First-principles data

Within HSE, Ni3PdPtFe3 (space group P4mm) is found to have a density of states within about 0.4 eV of the Fermi level of 0.368 states/eV per atom, a spin polarisation near the Fermi level of -55.65 % and a largest spin moment on one atom of 3.506 μB.

Within DFT-LDA, sodium incorporated on the zirconium sublattice in Ir5ZrP (space group P4/mmm) (1 in 4) is found to have a density of states within about 0.4 eV of the Fermi level of 0.762 states/eV per atom.

Within r²SCAN+D3(BJ)-ATM, bismuth incorporated on the niobium sublattice in NbCa5N4F2 (space group Amm2) (1 in 4) (remark: doubtful: the cells may differ in a second way, such as a distortion that only some of them made, so their differences needn't come from the stated change) is found to have a density of states within about 0.4 eV of the Fermi level of 0.134 states/eV per atom.

Within r²SCAN, molybdenum incorporated on the palladium sublattice in NiPdGe (space group P4/nmm) (25% Mo) is found to have a density of states within about 0.4 eV of the Fermi level of 0.601 states/eV per atom.

Within WC, lanthanum incorporated on the barium sublattice in Ga6Mg2Ba (space group Immm) (1 in 4) is found to have a density of states within about 0.4 eV of the Fermi level of 0.326 states/eV per atom.

Co2FeHf3 (space group P-3m1) was studied in GGA-PBEsol, where its density of states within about 0.4 eV of the Fermi level equals 0.766 states/eV per atom, its spin polarisation near the Fermi level equals 11.66 % and its largest spin moment on one atom equals 0.887 μB.

Within DFT-LDA, Ti4C2AsP (space group P-6m2) is found to have a density of states within about 0.4 eV of the Fermi level of 0.542 states/eV per atom.

La5P4S (space group C2/m) was studied in r²SCAN, where its density of states within about 0.4 eV of the Fermi level equals 0.231 states/eV per atom.

Within HSE, neutral antisite ruthenium on the lanthanum sublattice in Ru2LaSrGe2 (space group P4mm) (24-atom cell) is found to have a density of states within about 0.4 eV of the Fermi level of 0.515 states/eV per atom.

Antimony incorporated on the molybdenum sublattice (next to 4 S and 2 Se) in Mo3Ta2S5Se5 (space group P1) (1 in 6) was studied in HSE, where its density of states within about 0.4 eV of the Fermi level equals 0.246 states/eV per atom.

FeLaCN (space group P4/nmm) was studied in r²SCAN-L, where its density of states within about 0.4 eV of the Fermi level equals 0.418 states/eV per atom.

P substituting for Se in CaYSe2 (space group R-3m) (1 in 14) was studied in HISS, where its density of states within about 0.4 eV of the Fermi level equals 0.296 states/eV per atom.

Silver incorporated on the magnesium sublattice in RhYMg (space group Pnma) (1 in 8) was studied in r²SCAN, where its density of states within about 0.4 eV of the Fermi level equals 0.466 states/eV per atom.

Scandium incorporated on the tantalum sublattice in Ta2TiHfGe2 (space group I4mm) (1 in 10) was studied in HSE, where its density of states within about 0.4 eV of the Fermi level equals 0.421 states/eV per atom.

CuCoRu2 (space group P-6m2) was studied in r²SCAN, where its density of states within about 0.4 eV of the Fermi level equals 0.973 states/eV per atom, its spin polarisation near the Fermi level equals 13.73 % and its largest spin moment on one atom equals 1.724 μB.

Within GGA-PBEsol, tin incorporated on the zirconium sublattice (site 1 of 2) in NbTi3Zr2N6 (space group P3m1) (1 in 8) is found to have a density of states within about 0.4 eV of the Fermi level of 0.390 states/eV per atom.

Within rVV10, gold incorporated on the platinum sublattice (site 1 of 3) in Pt10Na3Si5 (space group R32) (1 in 20) is found to have a density of states within about 0.4 eV of the Fermi level of 0.318 states/eV per atom.

Within HSE, Ni8CoFe3 (space group Cmmm) is found to have a density of states within about 0.4 eV of the Fermi level of 0.184 states/eV per atom, a spin polarisation near the Fermi level of 12.96 % and a largest spin moment on one atom of 3.435 μB.

Within mTASK, a neutral missing plutonium atom in PuCl3 (space group P63/m) (24-atom cell) (remark: doubtful) is found to have a density of states within about 0.4 eV of the Fermi level of 0.583 states/eV per atom and a spin polarisation near the Fermi level of 100 %.

Zr2S3 (space group R-3) was studied in GFN1-xTB (tight binding) (remark: doubtful: it relaxed to a cell whose proportions differ from the given one's by over 8%), where its density of states within about 0.4 eV of the Fermi level equals 2.628 states/eV per atom.

Within r²SCAN+rVV10, Ni2Si (space group I4/mmm) is found to have a density of states within about 0.4 eV of the Fermi level of 0.512 states/eV per atom.

Within AM05, a neutral missing ruthenium atom in Al2RhRu (space group Fm-3m) (32-atom cell) (remark: doubtful) is found to have a density of states within about 0.4 eV of the Fermi level of 0.394 states/eV per atom.

Tungsten incorporated on the molybdenum sublattice in GaMo6Si (space group Pm-3) (1 in 24) was studied in HSE, where its density of states within about 0.4 eV of the Fermi level equals 0.384 states/eV per atom.

A neutral missing gold atom in InAuSb (space group P3m1) (27-atom cell) was studied in r²SCAN, where its density of states within about 0.4 eV of the Fermi level equals 0.482 states/eV per atom.

Rhenium incorporated on the molybdenum sublattice (next to 12 Al) in Al5NiMo2 (space group P4/mmm) (1 in 8) was studied in BLYP, where its density of states within about 0.4 eV of the Fermi level equals 0.642 states/eV per atom.

A neutral missing sulfur atom (site 4 of 6) in WTa3S6Te2 (space group P1) (24-atom cell) was studied in rev-vdW-DF2, where its density of states within about 0.4 eV of the Fermi level equals 0.512 states/eV per atom.

A neutral Cr vacancy in Hf2CrRh (space group P4/mmm) (32-atom cell) was studied in r²SCAN, where its density of states within about 0.4 eV of the Fermi level equals 0.613 states/eV per atom, its spin polarisation near the Fermi level equals -47.86 %, its net spin moment of the cell equals 7.945 μB and its largest spin moment on one atom equals 2.620 μB.

Within HISS, hafnium incorporated on the calcium sublattice in α-ThSi2-type CaSi2 (1 in 10) is found to have a density of states within about 0.4 eV of the Fermi level of 0.216 states/eV per atom.

Within v2-sregTM, LaLuO2 (space group R-3m) is found to have a density of states within about 0.4 eV of the Fermi level of 0.249 states/eV per atom.

Within HSE, fluorite-type In2Au (remark: doubtful) is found to have a density of states within about 0.4 eV of the Fermi level of 0.270 states/eV per atom.

A neutral missing carbon atom in AuNb4SiC2 (space group P-6m2) (32-atom cell) was studied in r²SCAN+SOC, where its density of states within about 0.4 eV of the Fermi level equals 0.503 states/eV per atom.

Within r²SCAN+rVV10, iron incorporated on the aluminum sublattice in AlGa3Cu4Sc2 (space group P-4m2) (1 in 4) is found to have a density of states within about 0.4 eV of the Fermi level of 0.528 states/eV per atom, a spin polarisation near the Fermi level of -2.88 %, a net spin moment of the cell of 2.617 μB and a largest spin moment on one atom of 2.993 μB.